According to r²SCAN, CuPt-ordered Ga0.5Al0.5As has a bulk modulus of 74 GPa.
According to PBEsol, Ge1 Hf1 Si3 Ti3 in No. 6 (under biaxial strain of -1.6% in the (010) plane) has a lattice constant a of 4.986 Å, a lattice constant b of 3.729 Å, a lattice constant c of 6.506 Å, a density of 6.575 g/cm³, a mean distance to the nearest neighbour of 2.507 Å and a shortest distance from Hf to its first shell of neighbours of 2.577 Å.
At the LDA level, Sr2ZrPbO6 in P4/mmm shows a computed band gap of 0.53 eV.
At the r²SCAN level, In1 N4 Sc2 Y1 in No. 10 (under uniaxial strain of +1% in the [001] direction) shows a hole mass (harmonic mean over directions) of 0.443 m_e, an energy relative to the unstrained cell of 1.194 meV/atom and a uniaxial stress, positive in tension of 3.159 GPa.
At the optB86b-vdW level, C2 Nb2 Ta1 W1 in No. 156 (P3m1 ordering, 30% unlike pairs) (remark: doubtful: it includes the strain energy of another functional's geometry) shows an energy relative to the P3m1 order with 40% unlike pairs of 1.218 meV/atom.
At the r2SCAN+rVV10 level, La4 Ni1 O8 Pd1 in No. 12 (remark: not the ground state) shows a magnetic moment of 0.14 μB per atom.
At the TPSS level, ordered W0.875Mo0.125 in No. 115 (+2% strain along [110], no Poisson relaxation) (remark: doubtful) shows a density of states within about 0.2 eV of the Fermi level of 0.390 states/eV per atom.
At the r²SCAN level, Al4 As1 Ga1 P4 in No. 160 (external pressure of 4 GPa) shows an electron effective mass of 0.32 electron masses.
According to PET-OMat-S+D3(BJ) (machine-learned potential), Ge1 S5 Se5 Sn4 in No. 156 (remark: without LO-TO splitting) has a highest zone-center phonon of 340 cm⁻¹.
At the r²SCAN level, Ni4AgCuSn2 in Pm (+4.5% shear strain between [001] and [010]) shows a density of states within about 0.2 eV of the Fermi level of 0.571 states/eV per atom.
According to PBEsol, GeHfO4 in P21/m (+3% uniaxial strain along [100]) has a longest distance from O to its first shell of neighbours of 2.104 Å and a mean transverse strain of -0.568 %.
According to r²SCAN, Hf2 Mg1 O6 Zn1 in No. 146 has an elastic constant C33 of 239.3 GPa, an elastic constant C44 of 53.21 GPa, a Poisson's ratio (Hill average) of 0.325, a longitudinal speed of sound in a polycrystal of 5.697 km/s, a transverse speed of sound in a polycrystal of 2.900 km/s and an elastic Debye temperature of 428.6 K.
At the MEAM (force field) level, gamma′-TiCo3 (under biaxial strain of -1% in the (110) plane) shows an energy relative to the unstrained cell of 2.609 meV/atom and a mean in-plane stress, positive in tension of -3.605 GPa.
At the r²SCAN level, Al1 In1 N3 Sc1 in No. 156 (lattice fixed to that of InGaAlN3) shows an electron effective mass of 0.33 electron masses.
According to PBE, SrRuO3 in C2/m has a lattice constant a of 9.720 Å, a lattice constant b of 5.612 Å, a lattice constant c of 7.896 Å, a density of 5.981 g/cm³, a mean distance to the nearest neighbour of 2.150 Å and a β of the conventional cell of 113.7 °. In the lab, SrRuO3 (orthorhombic perovskite, Pnma) shows a density of 6518 kg/m³, or 6.518 g/cm³.
According to PBEsol, ordered Sc0.5In0.5N in No. 8 (under uniaxial strain of -2.4% in the [100] direction) has a volume of 11.8 Å³ per atom.
According to revPBE, C4 Si3 V1 in No. 156 (remark: doubtful: it includes the strain energy of another functional's geometry) has a formation energy of -0.15 eV per atom.
At the WC level, Co1 Mn1 Ni6 in No. 123 (under uniaxial strain of -1.5% in the [001] direction) shows a magnetic moment of 1.14 μB per atom.
According to PET-MAD-S 1.6 (machine-learned potential), cubic perovskite barium titanate (under biaxial strain of -1% in the (111) plane) has an energy relative to the unstrained cell of 3.087 meV/atom and a mean in-plane stress, positive in tension of -3.932 GPa.
At the r²SCAN level, Pb2 Se1 Te2 Zn1 in No. 156 shows a volume of 31.3 Å³ per atom.
According to PBE+D3, As3 Ga1 In2 in No. 44 (under biaxial strain of +2% in the (001) plane) (remark: without LO-TO splitting) has a highest zone-center phonon of 257 cm⁻¹.
At the LDA level, Ba2 Fe1 O6 Sn1 in No. 123 (remark: doubtful) shows a density of states within about 0.2 eV of the Fermi level of 0.103 states/eV per atom and a spin polarisation near the Fermi level of 8.41 %.
At the PBEsol level, H1 Na1 O6 V2 in No. 146 shows a volume of 10.8 Å³ per atom.
According to PET-MAD-S 1.6 (machine-learned potential), tetragonal rutile tin dioxide (remark: without LO-TO splitting) has a highest zone-center phonon of 760 cm⁻¹. In the lab, it shows a highest zone-centre phonon of 776 cm⁻¹ (rutile, single crystal, B2g, Raman).
According to r²SCAN, C1 N3 V4 in No. 221 has a density of states within about 0.2 eV of the Fermi level of 0.733 states/eV per atom.
At the MACE-MPA-0 (machine-learned potential) level, Co2 Cr1 Fe1 N4 in No. 8 (remark: without LO-TO splitting) shows a highest zone-center phonon of 457 cm⁻¹.
According to MACE-MPA-0 (machine-learned potential), Ba1 Hf1 O6 Sr1 Zr1 in No. 131 has a formation energy of -3.44 eV per atom.
According to PBEsol, Cd1 Mg6 O8 Zn1 in No. 123 (under uniaxial strain of -2% in the [001] direction) has an electron effective mass of 0.27 electron masses.
At the PBEsol level, ordered CdS0.5Se0.5 in No. 166 shows a formation energy of -0.49 eV per atom.
At the PBEsol level, Ba2 La1 O6 Ta1 in No. 148 shows a volume of 16.0 Å³ per atom.
At the r²SCAN level, barium ditelluride in No. 140 (remark: without LO-TO splitting) shows a highest zone-center phonon of 179 cm⁻¹.
According to r²SCAN, C1 Hf1 N3 Zr3 in No. 160 (under uniaxial strain of +1.5% in the [1-100] direction) has a computed band gap of 0.00 eV.